Simulation summary

Q: What does GFN1-xTB (tight binding) give for an isolated sheet of W3S5Se (+2.25% uniaxial strain along a shortest lattice vector, other dimensions held) (remark: doubtful)?
A: The harmonic average of the effective mass of holes over crystal directions is 1.063 m₀.

Task: estimate the PBEsol result for SrZnSeTe in R3m (on the lattice of CdZnSeTe).
Answer: calculated energy gap 0.71 eV

Q: What does r2SCAN give for Pb3ZrSn2O9 in Pmm2?
A: The conduction-band effective mass is 0.41 m₀.

Q: What does LDA give for RhCo in R-3m?
A: The magnetic moment per atom is 0.75 Bohr magnetons per atom.